Computed values

am-InGaZnO4, O atom (bonded to 4 In at 2.09 to 2.20 Å), defect-free, melt-quenched sample 2 by r²SCAN with semicore states (remark: such values missed their lab check; a learned potential made the glass) => quadrupole coupling C_Q of ¹⁷O -1.69 MHz